Computed values

Q: What does r²SCAN+rVV10 give for an isolated slab with 6 metal-atom layers built from bulk ferroelectric Pca21 ZrO₂ in the (100) orientation (In-doped in the second cation plane, 2 Zr replaced and 1 O removed per 1×2 cell of 51 Å², no adsorbates, polar axis c) (remark: this method missed its lab check; the doped film is only metastable with the dopants in the middle; includes a rearrangement of a face with the dopants in the middle)?
A: The segregation energy per In atom from the film center, negative if favored is -0.147 eV per In.